When C₁₂H₁₂CdN₁₀O₂ (P2₁/c) is calculated with r2SCAN+rVV10, the modulus of rigidity is 11.0 GPa, the Young modulus is 29.1 GPa, the Poisson's ratio ν is 0.32, the density is 2.07 g/cm³, the modulus of hydrostatic compression is 26.7 GPa and the universal anisotropy factor A_U is 1.5.
We ran DFT-r2SCAN on Zr4NbC4 (I4/m) and found that its modulus of rigidity is 129 GPa, its Young modulus is 317 GPa, its Poisson's ratio ν is 0.23, its density is 6.62 g/cm³, its modulus of hydrostatic compression is 198 GPa and its universal anisotropy factor A_U is 0.11.
When SrLaSi₂ (Cmcm) is calculated with DFT-r2SCAN, the modulus of rigidity is 38.5 GPa, the Young modulus is 91.3 GPa, the Poisson's ratio ν is 0.19, the density is 4.29 g/cm³, the modulus of hydrostatic compression is 45.6 GPa and the universal anisotropy factor A_U is 0.72.
When Th₂Tl (I4/mcm) is calculated with DFT-r2SCAN, the modulus of rigidity is 28.2 GPa, the Young modulus is 74.6 GPa, the Poisson's ratio ν is 0.32, the density is 11.8 g/cm³, the modulus of hydrostatic compression is 70.4 GPa and the universal anisotropy factor A_U is 0.25.